Crystal, Space group, Theory, Result, experiment
KMo₄S₈, P1̄, r2SCAN meta-GGA, crystal density 3.77 g/cm3; energy above the lowest-energy combination of other phases 50 meV atom⁻¹; atomization energy per atom 4.60 eV/atom; DOS at EF 0.15 per eV per atom, -
Zr₁₂Sn₂RuO₂₈(PO₄), I4̄2m, r2SCAN meta-GGA, crystal density 6.10 g/cm3; energy above the lowest-energy combination of other phases 98 meV atom⁻¹; atomization energy per atom 6.84 eV/atom, -
Ba2Pd3Ge, R-3m, r2SCAN meta-GGA, crystal density 8.36 g/cm3; energy above the lowest-energy combination of other phases 146 meV atom⁻¹; atomization energy per atom 3.96 eV/atom; DOS at EF 0.64 per eV per atom, -
AuSeO₃, P1̄, optB86b-vdW, crystal density 6.87 g/cm3; energy above the lowest-energy combination of other phases 34 meV atom⁻¹, -
CsNb₃O₆, P6̄2m, r²SCAN+rVV10, crystal density 4.97 g/cm3; energy above the lowest-energy combination of other phases 72 meV atom⁻¹; atomization energy per atom 6.45 eV/atom, -
GeSiSe4, P-42m, r²SCAN+rVV10, crystal density 4.53 g/cm3; energy above the lowest-energy combination of other phases 49 meV atom⁻¹; atomization energy per atom 3.63 eV/atom, -
CsRh₈Zn₂Ga₂As₃, P4/mmm, r2SCAN meta-GGA, crystal density 8.77 g/cm3; energy above the lowest-energy combination of other phases 99 meV atom⁻¹; atomization energy per atom 4.41 eV/atom; DOS at EF 0.44 per eV per atom, -
lanthanum sulfide (La₂S₃), Pnma, r2SCAN meta-GGA, crystal density 4.91 g/cm3; energy above the lowest-energy combination of other phases -63 meV atom⁻¹; atomization energy per atom 5.86 eV/atom, "density 4.9 g/cm³ (α, pycnometry); La2S3 (phase not stated): cohesive energy 683.6 kcal/mol"